Relaxed structures from a DFT study of these cases:
- Al on Si's site with added H near the interface of nitrided SiO2 on the polar faces of 4H-SiC
- Al on Si's site near the interface of nitrided SiO2 on the polar faces of 4H-SiC

They can include metastable forms and reference structures, such as a clean host or a free molecule. Learned potentials proposed many of the starting structures, and made any amorphous part.

A periodic cell (AlC83H3N13O62Si121, charge +1), relaxed in HSE06:
283
Lattice="11.0972 0 0 -0.4268 11.089 0 -0.4669 -0.38 26.8402" pbc="T T T"
C 7.982 0.716 0.576
C 2.023 2.076 0.748
C 3.279 7.303 0.708
C 0.197 7.959 0.693
C 10.122 2.955 0.833
C 6.324 6.535 0.773
C 1.205 5.074 0.9
N 8.364 8.806 0.919
N 5.395 9.586 0.907
N 10.538 10.989 0.935
N 4.998 1.397 0.965
N 7.086 3.627 1.005
N 4.183 4.301 1.012
N 9.238 5.841 1.037
N 2.442 10.269 0.98
Si 9.724 1.152 1.344
Si 5.014 7.872 1.312
Si 1.983 8.567 1.35
Si 10.038 9.305 1.318
Si 7.094 10.026 1.287
Si 1.57 0.343 1.398
Si 6.674 1.922 1.381
Si 3.751 2.607 1.402
Si 8.036 7.095 1.425
Si 4.129 10.779 1.4
Si 0.757 3.348 1.46
Si 8.766 4.154 1.46
Si 5.832 4.796 1.465
Si 2.935 5.532 1.458
Si -0.171 6.267 1.491
C 9.677 1.157 3.248
C 4.981 7.795 3.226
C 10.117 9.261 3.232
C 7.119 10.053 3.214
C 1.569 0.402 3.287
C 6.701 1.879 3.273
C 3.701 2.612 3.298
C 0.736 3.355 3.328
C 8.82 4.11 3.326
C 5.844 4.85 3.33
C 2.871 5.583 3.327
C -0.131 6.311 3.342
C 7.966 7.079 3.299
C 1.982 8.517 3.251
C 4.131 10.757 3.286
Si 6.266 0.164 3.903
Si 3.276 0.893 3.93
Si 0.293 1.628 3.922
Si 8.398 2.375 3.913
Si 5.415 3.111 3.927
Si 2.442 3.848 3.95
Si 10.536 4.585 3.942
Si 7.544 5.353 3.938
Si 4.572 6.085 3.927
Si 1.58 6.809 3.927
Si 9.677 7.563 3.919
Si 6.687 8.322 3.876
Si 3.698 9.028 3.885
Si 0.713 9.762 3.897
Si 8.83 10.51 3.866
C 6.266 0.165 5.804
C 3.279 0.9 5.827
C 0.294 1.637 5.821
C 8.403 2.378 5.807
C 5.418 3.118 5.817
C 2.433 3.855 5.84
C 10.532 4.601 5.82
C 7.541 5.355 5.817
C 4.567 6.088 5.816
C 1.575 6.817 5.818
C 9.672 7.57 5.805
C 6.683 8.311 5.785
C 3.7 9.03 5.793
C 0.718 9.766 5.797
C 8.827 10.509 5.775
Si 9.682 1.139 6.41
Si 6.697 1.887 6.431
Si 0.715 3.371 6.448
Si 8.814 4.117 6.408
Si 5.839 4.849 6.433
Si 2.863 5.587 6.428
Si -0.146 6.34 6.41
Si 7.965 7.08 6.42
Si 4.984 7.811 6.422
Si 1.997 8.54 6.432
Si 10.108 9.289 6.42
Si 7.119 10.026 6.412
Si 4.132 10.755 6.429
Si 1.575 0.398 6.45
Si 3.716 2.622 6.465
C 1.567 0.344 8.33
C 9.686 1.138 8.298
C 6.711 1.888 8.326
C 3.775 2.642 8.342
C 0.645 3.445 8.332
C 8.786 4.134 8.285
C 5.838 4.86 8.327
C 2.865 5.586 8.315
C -0.159 6.371 8.291
C 7.966 7.08 8.319
C 4.986 7.806 8.317
C 2.003 8.53 8.334
C 10.099 9.293 8.319
C 7.119 10.022 8.31
C 4.136 10.752 8.332
Si 10.043 2.892 8.848
Si -0.114 -0.082 8.94
Si 7.984 0.654 8.931
Si 5.002 1.395 8.945
Si 7.112 3.625 8.939
Si 4.143 4.343 8.948
Si 1.129 5.164 8.865
Si 9.248 5.844 8.921
Si 6.262 6.576 8.937
Si 3.284 7.304 8.945
Si 0.28 8.067 8.944
Si 8.402 8.802 8.932
Si 5.415 9.521 8.947
Al 1.988 2.145 8.975
Si 2.423 10.256 8.957
C 10.022 2.88 10.724
C 7.997 0.65 10.83
C 1.141 5.189 10.754
C 9.26 5.838 10.838
C 6.269 6.564 10.837
C 8.417 8.806 10.831
C -0.097 -0.069 10.858
C 5.024 1.369 10.85
C 7.136 3.625 10.854
C 4.144 4.337 10.864
C 3.286 7.287 10.852
C 0.279 8.055 10.866
C 5.425 9.496 10.855
C 2.448 10.23 10.879
Si 0.594 3.489 11.026
C 2.013 2.121 11.16
Si 9.705 1.158 11.418
Si 6.728 1.889 11.45
Si 7.975 7.083 11.414
Si 3.8 2.606 11.515
Si 8.846 4.123 11.459
Si 5.856 4.844 11.47
Si 2.858 5.567 11.454
Si -0.15 6.335 11.482
Si 4.988 7.767 11.486
Si 1.997 8.501 11.478
Si 10.116 9.31 11.466
Si 7.127 10.02 11.45
Si 4.163 10.732 11.473
Si 1.611 0.326 11.563
C 1.308 2.792 12.441
C 9.762 1.199 13.304
C 6.753 1.897 13.324
C 7.987 7.084 13.277
C 7.139 10.025 13.341
C 3.817 2.593 13.422
C 8.934 4.106 13.425
C 5.904 4.833 13.381
C 2.831 5.492 13.364
C -0.135 6.295 13.445
C 4.973 7.716 13.415
C 1.99 8.465 13.368
C 10.127 9.335 13.377
C 4.179 10.707 13.37
C 1.642 0.331 13.561
Si 0.43 1.773 13.709
Si 2.32 3.698 13.693
Si 8.461 2.373 13.944
Si 7.614 5.373 13.889
Si 9.644 7.638 13.926
Si 3.705 8.978 13.93
Si 8.832 10.578 13.936
Si 6.3 0.173 13.954
Si 3.391 0.868 14.041
Si 5.504 3.124 14.027
Si 4.552 5.95 14.045
Si 1.596 6.724 14.029
Si 6.696 8.286 13.963
Si 0.736 9.693 14.089
Si 10.54 4.665 14.275
C 0.741 3.359 14.787
H 6.704 8.276 15.442
O 7.837 5.502 15.512
O 8.467 2.2 15.581
N 9.415 7.811 15.635
O 3.487 8.923 15.554
O 8.611 10.759 15.573
N 6.36 0.422 15.694
O 3.695 0.967 15.661
O 4.522 5.63 15.678
N 5.454 3.101 15.78
N 1.669 6.727 15.805
N 0.724 9.329 15.821
H 0.768 3.286 15.875
Si 7.978 0.763 16.202
O 10.375 5.361 16.182
Si 5.118 1.466 16.313
Si 8.927 6.339 16.341
Si 2.139 8.376 16.257
Si 5.016 4.477 16.741
Si 10.454 8.713 16.689
Si 0.621 6.149 17.044
O -0.118 7.465 17.609
O 6.107 5.183 17.714
O 7.97 0.857 17.778
O 3.923 3.888 17.828
O 8.346 6.562 17.787
O 2.515 8.315 17.789
O 4.969 1.509 17.925
O 9.829 9.595 17.873
O 1.03 5.509 18.495
Si 6.926 6.296 18.538
O 6.104 7.684 18.652
O 0.302 0.585 18.83
Si 4.014 2.545 18.759
O 2.549 1.891 18.922
Si 7.638 0.343 19.268
Si 2.467 8.76 19.325
O 6.028 10.317 19.277
Si 10.034 10.414 19.251
O 2.08 10.325 19.369
Si 1.751 0.661 19.561
Si 5.57 8.807 19.701
O 8.577 10.764 19.768
O 3.972 8.657 19.881
O 7.423 5.762 19.961
Si 0.643 6.268 19.97
O 1.406 7.719 19.99
O 7.423 1.672 20.145
O 10.115 6.13 20.097
O 4.598 2.771 20.233
O -0.36 9.777 20.597
Si 8.791 5.448 20.773
O 8.918 3.826 20.853
O 6.211 8.459 21.127
O 1.457 0.818 21.154
Si 7.906 2.655 21.35
O 1.171 5.608 21.36
Si 5.114 2.585 21.755
O 6.537 3.348 21.881
Si 0.225 10.665 21.854
O 5.426 1.048 22.174
O 8.572 6.059 22.236
O 7.637 10.381 22.174
O 8.625 1.802 22.519
Si 6.616 9.183 22.499
O 10.537 0.069 22.771
O 3.986 3.099 22.766
O 1.265 9.909 22.83
Si 8.977 0.305 23.026
Si 1.28 5.752 22.976
O 5.338 9.797 23.259
O 2.314 6.901 23.441
O 7.334 8.108 23.413
O 1.838 4.349 23.51
Si 7.731 6.563 23.503
Si 5.292 0.216 23.558
O 6.404 5.664 23.703
O -0.1 6.089 23.738
O 3.738 0.189 23.91
Si 3.18 3.65 24.042
Si 2.036 10.349 24.195
O 8.629 -0.002 24.591
O 4.565 7.296 24.645
O 6.156 0.85 24.79
O 4.187 4.669 24.784
Si 5.28 5.853 24.839
O 8.647 6.531 24.811
Si 2.972 7.499 24.787
O 2.542 9.029 24.947
O 2.636 2.537 25.079
Si 10.133 6.045 25.11
O 1.515 0.136 25.155
O -0.054 2.161 25.245
O 8.281 2.356 25.373
Si 7.611 0.859 25.535
O 9.981 4.471 25.496
Si 1.423 1.657 25.71
Si 9.736 2.913 25.855
O 2.552 6.699 26.144
O -0.296 7.143 26.14
O 6.082 5.896 26.232
H 0.781 4.695 26.652

A periodic cell (AlC83H4N13O62Si121, charge -2), relaxed in r2SCAN:
284
Lattice="11.0972 0 0 -0.4268 11.089 0 -0.4669 -0.38 26.8402" pbc="T T T"
C 7.986 0.7 0.541
C 2.026 2.059 0.71
C 3.288 7.289 0.695
C 0.21 7.949 0.684
C 10.128 2.939 0.793
C 6.339 6.519 0.754
N 5.005 1.377 0.914
C 1.214 5.059 0.855
N 8.374 8.785 0.881
N 5.406 9.565 0.858
N 2.45 10.25 0.929
N 10.543 10.97 0.888
N 7.093 3.607 0.954
N 4.192 4.285 0.959
N 9.249 5.825 0.992
Si 9.73 1.133 1.316
Si 5.027 7.855 1.293
Si 1.996 8.552 1.336
Si 10.045 9.288 1.302
Si 7.103 10.004 1.264
Si 1.576 0.322 1.367
Si 6.679 1.903 1.355
Si 3.759 2.589 1.37
Si 0.763 3.334 1.432
Si 8.773 4.137 1.434
Si 5.841 4.777 1.433
Si 2.943 5.514 1.43
Si 8.048 7.076 1.411
Si 4.139 10.758 1.367
Si -0.16 6.252 1.467
C 1.578 0.377 3.241
C 9.684 1.133 3.208
C 6.713 1.854 3.233
C 4.994 7.774 3.196
C 1.993 8.497 3.221
C 10.124 9.238 3.204
C 7.129 10.029 3.183
C 4.143 10.732 3.244
C 3.714 2.591 3.252
C 0.744 3.335 3.286
C 8.827 4.088 3.289
C 5.857 4.831 3.285
C 2.882 5.565 3.287
C -0.122 6.291 3.304
C 7.98 7.056 3.276
Si 6.276 0.141 3.885
Si 3.286 0.867 3.898
Si 0.302 1.603 3.894
Si 8.409 2.353 3.895
Si 5.433 3.093 3.897
Si 2.453 3.828 3.924
Si 10.542 4.567 3.922
Si 7.553 5.327 3.93
Si 4.585 6.061 3.907
Si 1.587 6.788 3.909
Si 9.69 7.537 3.915
Si 6.7 8.297 3.869
Si 3.709 9.006 3.872
Si 0.721 9.737 3.879
Si 8.839 10.487 3.854
C 6.277 0.138 5.779
C 3.289 0.865 5.774
C 0.302 1.603 5.769
C 8.417 2.35 5.78
C 5.447 3.096 5.761
C 2.449 3.834 5.793
C 10.537 4.579 5.779
C 7.549 5.325 5.801
C 4.585 6.064 5.779
C 1.58 6.794 5.782
C 9.687 7.535 5.793
C 6.696 8.283 5.769
C 3.711 9.001 5.771
C 0.724 9.731 5.76
C 8.837 10.479 5.753
Si 1.582 0.366 6.425
Si 9.699 1.112 6.402
Si 6.71 1.864 6.423
Si 3.748 2.592 6.414
Si 0.719 3.341 6.417
Si 8.831 4.089 6.415
Si 5.841 4.819 6.447
Si 2.876 5.574 6.407
Si -0.125 6.298 6.432
Si 7.978 7.046 6.427
Si 4.994 7.78 6.423
Si 2.002 8.511 6.428
Si 10.12 9.254 6.419
Si 7.13 9.999 6.412
Si 4.137 10.73 6.421
C 3.852 2.575 8.219
C 0.629 3.38 8.232
C 2.888 5.63 8.24
C 1.572 0.31 8.264
C 9.697 1.099 8.276
C 6.734 1.853 8.309
C 8.796 4.094 8.284
C 5.809 4.818 8.326
C -0.119 6.3 8.302
C 7.976 7.041 8.316
C 5.001 7.782 8.311
C 2.007 8.512 8.323
C 10.11 9.252 8.31
C 7.131 9.994 8.303
C 4.145 10.717 8.312
Si -0.093 -0.107 8.925
Si 8.003 0.63 8.931
Si 5.01 1.369 8.92
Al 2.057 2.152 8.899
Si 10.086 2.853 8.853
Si 7.101 3.604 8.931
Si 1.232 5.022 8.91
Si 9.279 5.802 8.927
Si 6.26 6.524 8.94
Si 3.288 7.285 8.939
Si 0.293 8.008 8.945
Si 8.412 8.765 8.937
Si 5.422 9.494 8.943
Si 2.413 10.246 8.944
Si 4 4.276 8.977
H 2.471 3.859 9.511
C 10.09 2.838 10.718
C -0.106 -0.099 10.846
C 7.994 0.632 10.836
C 5.001 1.362 10.837
C 7.139 3.597 10.838
C 1.153 5.118 10.786
C 9.268 5.803 10.841
C 6.276 6.545 10.848
C 8.415 8.777 10.839
C 2.051 2.041 10.86
C 4.165 4.329 10.902
C 3.281 7.27 10.864
C 0.279 8.021 10.868
C 5.417 9.483 10.852
C 2.426 10.222 10.874
Si 0.753 3.321 11.165
Si 9.718 1.147 11.429
Si 6.7 1.872 11.438
Si 8.87 4.061 11.433
Si 7.988 7.046 11.437
Si 1.597 0.396 11.514
Si 3.696 2.592 11.48
Si 5.867 4.82 11.487
Si 2.846 5.534 11.496
Si -0.124 6.28 11.492
Si 4.984 7.749 11.488
Si 1.987 8.495 11.486
Si 10.122 9.285 11.473
Si 7.122 10 11.452
Si 4.138 10.73 11.457
C 0.719 3.34 12.901
C 9.726 1.173 13.343
C 6.686 1.884 13.321
C 7.998 7.06 13.314
C 7.112 10.01 13.35
C 3.697 2.612 13.413
C 8.899 4.055 13.37
C 5.91 4.835 13.418
C 4.968 7.724 13.425
C 1.966 8.486 13.389
C 10.112 9.313 13.399
C 4.135 10.714 13.366
C 1.588 0.409 13.538
C 2.825 5.507 13.453
C -0.135 6.26 13.469
Si 6.255 0.16 13.946
Si 0.358 1.841 13.916
Si 8.409 2.361 13.926
Si 2.21 3.736 13.905
Si -0.381 4.388 13.919
Si 7.661 5.331 13.933
Si 3.684 8.985 13.935
Si 8.808 10.557 13.945
Si 3.331 0.889 14.029
Si 5.425 3.128 14
Si 9.676 7.586 13.963
Si 6.697 8.265 13.973
Si 4.553 5.965 14.062
Si 1.565 6.734 14.088
Si 0.716 9.749 14.083
C 0.728 3.305 15.223
H 6.712 8.261 15.457
O 8.393 2.194 15.576
O 7.951 5.454 15.56
O 3.491 8.942 15.569
O 8.562 10.737 15.593
N 6.307 0.405 15.705
O 3.645 0.959 15.665
O 4.561 5.688 15.719
N 9.507 7.777 15.688
N 5.393 3.101 15.777
N 0.734 9.43 15.847
N 1.632 6.801 15.886
Si 7.929 0.755 16.189
Si 5.067 1.462 16.303
H 0.716 3.278 16.314
Si 2.134 8.444 16.298
Si 8.988 6.323 16.44
Si 5.018 4.494 16.735
O 10.354 5.448 16.742
Si -0.621 8.773 16.711
Si 0.611 6.264 17.188
O 6.123 5.163 17.74
O 7.929 0.867 17.778
O 3.919 3.935 17.845
O 8.23 6.772 17.773
O 0.027 7.688 17.756
O 2.59 8.445 17.836
O 9.745 9.682 17.847
O 4.918 1.514 17.931
Si 6.879 6.346 18.528
O 1.167 5.662 18.621
O 5.961 7.675 18.699
O 0.299 0.641 18.82
Si 4.007 2.593 18.756
O 2.523 1.996 18.988
Si 10.013 10.473 19.219
Si 7.631 0.394 19.277
O 6.047 10.339 19.342
Si 2.475 8.86 19.371
O 2.094 10.431 19.423
Si 1.728 0.746 19.58
Si 5.545 8.835 19.747
O 9.02 -0.207 19.81
O 7.432 5.814 19.949
Si 0.685 6.385 20.026
O 3.956 8.777 20.006
O 7.406 1.744 20.139
O 10.141 6.226 20.126
O 1.442 7.842 20.113
O 4.633 2.817 20.225
O -0.377 9.808 20.562
Si 8.805 5.528 20.756
O 8.929 3.898 20.873
O 1.391 0.881 21.177
O 6.231 8.438 21.151
Si 7.92 2.711 21.344
O 1.187 5.652 21.39
Si 5.131 2.617 21.743
Si 0.203 10.675 21.829
O 6.552 3.384 21.916
O 5.443 1.073 22.149
O 8.573 6.147 22.222
O 7.59 10.422 22.157
O 8.658 1.83 22.491
Si 6.602 9.202 22.509
O 10.518 0.026 22.782
O 3.985 3.114 22.753
O 1.267 9.912 22.785
Si 8.964 0.322 23.005
Si 1.285 5.784 22.994
O 5.304 9.81 23.247
O 2.326 6.934 23.437
Si 5.282 0.242 23.532
O 1.837 4.378 23.54
Si 7.729 6.609 23.498
O 7.335 8.164 23.461
O 6.398 5.702 23.658
O -0.11 6.117 23.726
O 3.718 0.235 23.852
Si 3.184 3.661 24.038
Si 2.037 10.366 24.149
O 8.609 0 24.566
O 4.584 7.317 24.641
O 6.141 0.87 24.769
O 4.203 4.68 24.769
Si 5.294 5.868 24.821
O 8.635 6.533 24.811
Si 2.99 7.528 24.78
O 2.583 9.067 24.913
O 1.502 0.137 25.107
O 2.643 2.531 25.057
Si 10.125 6.045 25.1
O -0.055 2.158 25.198
O 8.274 2.357 25.333
O 9.975 4.46 25.443
Si 7.599 0.86 25.524
Si 1.42 1.653 25.687
Si 9.733 2.904 25.825
O 2.543 6.707 26.107
O -0.283 7.146 26.106
O 6.123 5.892 26.194
H 0.794 4.682 26.606

A periodic cell (AlC83H4N13O62Si121), relaxed in r2SCAN:
284
Lattice="11.0972 0 0 -0.4268 11.089 0 -0.4669 -0.38 26.8402" pbc="T T T"
C 7.988 0.697 0.539
C 2.03 2.054 0.708
C 3.29 7.285 0.688
C 0.212 7.945 0.679
C 10.132 2.935 0.791
C 6.344 6.512 0.75
N 5.009 1.372 0.917
C 1.219 5.054 0.858
N 8.377 8.782 0.881
N 5.409 9.562 0.863
N 2.454 10.245 0.935
N 10.546 10.966 0.891
N 7.096 3.603 0.964
N 4.197 4.28 0.966
N 9.253 5.82 1.001
Si 7.106 10.003 1.25
Si 9.731 1.13 1.3
Si 6.684 1.897 1.345
Si 5.031 7.849 1.277
Si 1.999 8.546 1.325
Si 10.048 9.284 1.289
Si 1.581 0.319 1.353
Si 3.762 2.583 1.355
Si 0.767 3.327 1.418
Si 8.778 4.131 1.422
Si 5.845 4.774 1.429
Si 2.949 5.511 1.418
Si 8.051 7.072 1.399
Si 4.142 10.753 1.357
Si -0.155 6.247 1.457
C 1.583 0.37 3.242
C 9.686 1.127 3.205
C 6.715 1.851 3.235
C 4.997 7.769 3.195
C 1.998 8.491 3.221
C 10.127 9.234 3.202
C 7.132 10.024 3.182
C 4.145 10.729 3.245
C 3.72 2.585 3.251
C 0.75 3.329 3.287
C 8.832 4.083 3.29
C 5.86 4.826 3.294
C 2.888 5.56 3.287
C -0.115 6.286 3.308
C 7.983 7.053 3.274
Si 8.84 10.481 3.841
Si 6.279 0.136 3.875
Si 3.291 0.865 3.89
Si 0.303 1.592 3.869
Si 8.41 2.347 3.882
Si 5.435 3.086 3.89
Si 2.465 3.825 3.898
Si 10.545 4.561 3.904
Si 7.559 5.325 3.916
Si 4.588 6.059 3.901
Si 1.596 6.782 3.9
Si 9.693 7.535 3.899
Si 6.702 8.293 3.857
Si 3.713 9.003 3.861
Si 0.725 9.729 3.865
C 6.278 0.134 5.778
C 3.292 0.871 5.784
C 0.304 1.587 5.763
C 8.416 2.344 5.777
C 5.447 3.092 5.772
C 2.465 3.83 5.783
C 10.553 4.564 5.783
C 7.563 5.322 5.798
C 4.585 6.06 5.79
C 1.594 6.786 5.793
C 9.691 7.531 5.788
C 6.699 8.278 5.768
C 3.714 9.001 5.77
C 0.727 9.72 5.755
C 8.838 10.475 5.751
Si 0.759 3.31 6.318
Si 1.585 0.347 6.4
Si 9.69 1.103 6.389
Si 6.709 1.856 6.414
Si 3.75 2.597 6.414
Si 8.828 4.075 6.397
Si 5.857 4.82 6.419
Si 2.882 5.561 6.411
Si -0.119 6.309 6.401
Si 7.982 7.046 6.417
Si 4.997 7.783 6.416
Si 2.011 8.51 6.419
Si 10.12 9.253 6.408
Si 7.129 9.995 6.404
Si 4.141 10.729 6.413
H -0.123 4.183 7.907
C 1.55 0.303 8.248
C 0.622 3.446 8.229
C 9.683 1.085 8.273
C 6.714 1.86 8.307
C 3.795 2.641 8.261
C 8.818 4.082 8.285
C 5.857 4.837 8.31
C 2.897 5.57 8.295
C -0.126 6.319 8.294
C 7.983 7.044 8.312
C 4.997 7.783 8.309
C 2.009 8.505 8.321
C 10.104 9.251 8.304
C 7.122 9.991 8.3
C 4.134 10.734 8.31
Si -0.112 -0.122 8.932
Si 7.977 0.62 8.938
Si 4.992 1.383 8.934
Al 2.045 2.07 8.89
Si 10.021 2.787 8.913
Si 7.118 3.596 8.939
Si 4.163 4.323 8.946
Si 1.214 5.172 8.941
Si 9.262 5.811 8.947
Si 6.276 6.552 8.948
Si 8.408 8.77 8.943
Si 5.413 9.503 8.948
Si 2.414 10.242 8.947
Si 3.298 7.291 8.961
Si 0.289 8.036 8.954
C 10.082 2.834 10.74
C -0.112 -0.096 10.844
C 7.984 0.636 10.837
C 4.988 1.374 10.837
C 2.036 2.077 10.822
C 7.136 3.602 10.836
C 1.169 5.113 10.777
C 9.271 5.804 10.847
C 6.274 6.55 10.846
C 8.411 8.782 10.839
C 4.147 4.333 10.863
C 3.279 7.277 10.87
C 0.277 8.022 10.866
C 5.41 9.491 10.851
C 2.417 10.236 10.868
Si 0.739 3.329 11.182
Si 6.692 1.876 11.449
Si 7.986 7.054 11.45
Si 1.587 0.41 11.514
Si 9.706 1.136 11.454
Si 3.691 2.604 11.478
Si 8.859 4.069 11.458
Si 5.861 4.826 11.489
Si 2.856 5.547 11.509
Si -0.124 6.286 11.509
Si 4.985 7.759 11.502
Si 1.983 8.506 11.496
Si 10.116 9.287 11.486
Si 7.115 10.002 11.463
Si 4.133 10.736 11.466
C 0.714 3.352 12.905
C 6.68 1.891 13.32
C 7.994 7.065 13.315
C 9.721 1.176 13.351
C 3.688 2.622 13.394
C 8.894 4.058 13.376
C 5.9 4.839 13.406
C 2.823 5.512 13.445
C 4.965 7.731 13.426
C 1.963 8.495 13.383
C 10.108 9.319 13.398
C 7.106 10.015 13.352
C 4.131 10.721 13.361
C 1.585 0.423 13.517
C -0.133 6.264 13.462
Si 0.354 1.848 13.921
Si 8.4 2.364 13.94
Si 2.207 3.744 13.911
Si -0.384 4.396 13.935
Si 7.655 5.339 13.941
Si 3.68 8.994 13.94
Si 6.25 0.167 13.957
Si 3.328 0.897 14.024
Si 5.418 3.135 14.005
Si 9.672 7.594 13.973
Si 6.694 8.272 13.984
Si 8.8 10.559 13.959
Si 4.55 5.972 14.07
Si 1.565 6.744 14.097
Si 0.714 9.755 14.087
C 0.73 3.308 15.224
H 6.707 8.265 15.466
O 8.386 2.195 15.581
O 7.946 5.464 15.557
O 3.485 8.953 15.566
O 8.551 10.741 15.596
N 6.298 0.413 15.703
O 3.638 0.974 15.651
O 4.554 5.689 15.713
N 9.5 7.787 15.685
N 5.382 3.11 15.769
N 0.733 9.437 15.837
N 1.633 6.807 15.877
Si 7.92 0.757 16.208
Si 5.058 1.471 16.309
H 0.72 3.277 16.314
Si 2.133 8.45 16.309
Si 8.984 6.331 16.447
Si 5.014 4.502 16.746
O 10.356 5.455 16.713
Si -0.625 8.785 16.715
Si 0.611 6.266 17.189
O 6.127 5.174 17.729
O 0.028 7.693 17.741
O 7.915 0.869 17.787
O 3.915 3.939 17.844
O 8.227 6.779 17.773
O 2.593 8.438 17.837
O 9.75 9.696 17.842
O 4.909 1.523 17.927
Si 6.877 6.351 18.539
O 1.164 5.662 18.613
O 5.957 7.677 18.702
O 0.292 0.651 18.83
Si 4 2.599 18.767
O 2.519 1.998 18.989
Si 10.012 10.478 19.227
Si 7.624 0.391 19.293
O 6.036 10.34 19.346
Si 2.473 8.86 19.376
O 2.086 10.43 19.402
Si 1.726 0.746 19.584
O 9.012 -0.221 19.81
Si 5.54 8.836 19.756
O 7.436 5.809 19.948
Si 0.686 6.379 20.03
O 3.951 8.776 20.012
O 7.408 1.743 20.149
O 10.145 6.218 20.122
O 1.435 7.839 20.106
O 4.637 2.822 20.227
O -0.375 9.807 20.562
Si 8.809 5.524 20.759
O 8.932 3.896 20.879
O 1.405 0.87 21.183
O 6.231 8.436 21.156
Si 7.924 2.711 21.353
O 1.197 5.646 21.389
Si 5.134 2.618 21.747
Si 0.208 10.668 21.832
O 6.555 3.383 21.925
O 5.438 1.071 22.15
O 8.578 6.15 22.222
O 7.588 10.424 22.162
O 8.662 1.831 22.501
Si 6.603 9.202 22.512
O 10.524 0.024 22.784
O 3.987 3.116 22.755
O 1.268 9.899 22.791
Si 8.97 0.32 23.003
Si 1.296 5.778 22.992
O 5.304 9.807 23.253
O 2.349 6.92 23.437
Si 5.278 0.238 23.529
Si 7.731 6.613 23.495
O 7.337 8.166 23.468
O 1.834 4.372 23.55
O 6.399 5.705 23.66
O -0.097 6.124 23.725
O 3.717 0.228 23.864
Si 3.187 3.66 24.038
Si 2.038 10.354 24.151
O 8.619 0.004 24.57
O 4.593 7.316 24.686
O 6.138 0.869 24.772
O 4.202 4.678 24.78
Si 5.299 5.86 24.823
O 8.637 6.528 24.812
Si 2.995 7.522 24.782
O 2.578 9.057 24.925
O 1.505 0.126 25.118
O 2.65 2.53 25.067
Si 10.129 6.046 25.087
O -0.053 2.153 25.2
O 8.27 2.363 25.342
Si 7.599 0.862 25.507
O 9.986 4.463 25.453
Si 1.425 1.647 25.673
Si 9.736 2.905 25.812
O 2.531 6.698 26.111
O -0.281 7.14 26.11
O 6.136 5.864 26.2
H 0.796 4.679 26.608
